1. SrMgTi$_{2}$O$_{6}$ in Fm$\bar{3}$m, #225: GGA-PBEsol (remark: doubtful: the cell and its end members may not have kept one structure) energy of mixing from SrTiO3 and MgTiO3 in the Pm-3m structure 6.536 meV/atom